1. O-vacancy defect near the Hf0.5Zr0.5O2(100) (orthorhombic)/Al2O3 (amorphous) interface, distance to interface 2 = 5.1 Å, in a-Al2O3, Al coordination number 3: r²SCAN (remark: one site in one model; shallow levels aren't counted; a lower structure may be missing) preferred charge state with EF at the top of the valence band of orthorhombic Hf0.5Zr0.5O2 2 e, favoured charge state with the Fermi level at the conduction band edge of orthorhombic Hf0.5Zr0.5O2 0.00 e